First-principles data

r²SCAN gives CsCl-type NpAs (Pm-3m) a permittivity at 633 nm (ε1) of 7.4 and a permittivity at 633 nm (ε2) of 15. r²SCAN+rVV10 predicts that BaYS2 (R3m) has a formation energy of -2.3 eV per atom. r²SCAN predicts that PtAu2Zn (P4mm) has a resistivity times mean free path along worst axis of 10.3 ×10⁻¹⁶ Ω m². r²SCAN+rVV10 gives Cs2Y6N2Te7 (C2/m) a quadrupole coupling size (N) of 0.854 MHz and a highest NQR line (N) of 0.819 MHz. r²SCAN gives Zr2Pd2Cu2InAl (P-4m2) a formation energy of -0.6 eV per atom. r²SCAN predicts that VMn4Ga (C2/m) has a quadrupole coupling size (Ga) of 15.9 MHz and a highest NQR line (Ga) of 8.08 MHz. r²SCAN+rVV10 gives C10H17N7O2 (P-1) a nearest neighbours (C–H) of 1.09 Å, a nearest neighbours (O–N) of 1.24 Å and a nearest neighbours (C–N) of 1.30 Å. r²SCAN gives YScZr2N4 (Imma) a states at the Fermi level of 0.24 per eV per atom. r²SCAN+rVV10 predicts that Cs2SnAs2Se9 (P2_1) has an electron mass (along b) of 0.33 m_e, an electron mass (at 15° from the normal to the bc plane) of 0.57 m_e and an electron mass (at 15° from c) of 0.72 m_e. r²SCAN shifted to the HSE06 gap gives SmZrF7 (P2_1) (remark: 4f levels left out) an onset of direct absorption at 1 per μm of 8.67 eV, a computed onset above band gap of 0.22 eV, an onset of direct absorption at 10 per μm of 8.78 eV, a direct absorption at 589 nm of 0.00 per μm and an efficiency of an ideal solar cell 0.5 μm thick by direct absorption of 0.0 %. r²SCAN gives Ta2V3Mo (R-3m) a field gradient Vzz (Ta) of -2.07 ×10²¹ V/m², a field gradient's asymmetry (Ta) of 0.00, a quadrupole coupling size (Ta) of 159 MHz, a highest NQR line (Ta) of 34.0 MHz, a field gradient Vzz (V) of 1.82 ×10²¹ V/m² and a field gradient's asymmetry (V) of 0.43. r²SCAN + spin-orbit coupling gives C10H10Br2Cl6N2Sn (P21/c) a r2SCAN gap with the coupling of 3.41 eV. r²SCAN predicts that Pd12PtAg3 (P4/mmm) has a sizes of spin moments (with spin-orbit coupling, Pt) of 0.38 μB and a net spin moment (with spin-orbit coupling) of 2.97 μB per formula unit. r²SCAN predicts that Pt2PdGa (Fmmm) has a plasma frequency of 4.31 eV, a rms Fermi velocity of 4.25 ×10⁵ m/s, a resistivity times mean free path of 12.2 ×10⁻¹⁶ Ω m², a lowest plasma frequency of 4.01 eV, a highest plasma frequency of 4.47 eV and a resistivity times mean free path along best axis of 11.2 ×10⁻¹⁶ Ω m². r²SCAN predicts that Na3Y2MnSe6 (C2/m) has a nearest neighbours (Mn–Se) of 2.57 Å, a nearest neighbours (Y–Se) of 2.83 Å and a nearest neighbours (Na–Se) of 2.94 Å. r²SCAN+rVV10 gives La3BiPO (P2_1/m) a shear modulus of 32.8 GPa, a Young's modulus of 82.1 GPa, a Poisson ratio of 0.25, a density of 6.28 g/cm³, a hydrostatic bulk modulus of 54.6 GPa and a universal anisotropy index of 0.70. r²SCAN predicts that Y2Sn3 (P-1) has a resistivity times mean free path along worst axis of 37.9 ×10⁻¹⁶ Ω m². r²SCAN gives Y3IrB7 (Cmcm) a states at the Fermi level per eV per atom of its element (Y 4d) of 0.43, a states at the Fermi level per eV per atom of its element (Ir 5d) of 0.36 and a states at the Fermi level per eV per atom of its element (B 2p) of 0.077. r²SCAN predicts that LaAgZnGa2 (I-4m2) has a nearest neighbours (Ga–Ga) of 2.48 Å, a nearest neighbours (Ag–Ga) of 2.60 Å, a nearest neighbours (Zn–Ga) of 2.60 Å and a nearest neighbours (La–Ga) of 3.33 Å. r²SCAN predicts that IrPd2Zn8 (Immm) has a mean Bader charge (Ir) of -1.14 e, a mean Bader charge (Pd) of -0.73 e and a mean Bader charge (Zn) of 0.33 e. GW (G0W0@r²SCAN) gives reznitskyite (CaMgVO4F) a computed least direct gap of 6.65 eV, a quasiparticle weight at valence top of 0.76 and a quasiparticle weight at conduction bottom of 0.76. r²SCAN+rVV10 predicts that Eu4OI6 (P63mc) has a nearest neighbours (Eu–O) of 2.35 Å and a nearest neighbours (Eu–I) of 3.27 Å. r²SCAN gives Fe5Ga3Ge2 (Cmcm) a volume of 14 Å³ per atom. r²SCAN predicts that Ce4PaO10 (I4/m) has a volume of 14 Å³ per atom.